First-principles data

Calculations on AgCaBa2 [#99] with DFT (r2SCAN) yield a volume of 43.2 Å³ per atom.
Calculations on Zn23Sc6Si [#225] with DFT (r2SCAN) yield a colour CIELAB (L*) of 79, a colour CIELAB (a*) of 4, a colour CIELAB (b*) of 3 and a colour CIELAB (C*) of 5.
With DFT (r2SCAN), we obtain for Pd6MnGe [#123] a calculated band gap of 0.00 eV.
With DFT (r2SCAN), we obtain for B2 ZnPd [#221] a reflectance (450 nm) of 48 %, a reflectance (550 nm) of 49 %, a reflectance (633 nm) of 62 % and a reflectance (650 nm) of 65 %.
With DFT (r2SCAN), we obtain for TiCoNiSn [F-43m] an absorption of a small sphere in water (400 to 700 nm) of 9.9 μm²/μm³ and an absorption of a small sphere in water (700 to 1350 nm) of 5.9 μm²/μm³.
Calculations on CsHoZnTe3 [Cmcm] with r2SCAN+rVV10 (remark: 4f levels left out) yield a calculated least direct gap slope with log volume of 1.03 eV and a hydrostatic bulk modulus of 22.1 GPa.
Calculations on Ba4OSe2S [#74] with r2SCAN+rVV10 yield a nearest neighbours (Ba–O) of 2.87 Å, a nearest neighbours (Ba–S) of 3.11 Å and a nearest neighbours (Ba–Se) of 3.17 Å.
With DFT (r2SCAN), we obtain for Rb3LiCd2F9 [P-3m1] a net moment of 0.07 μB per atom.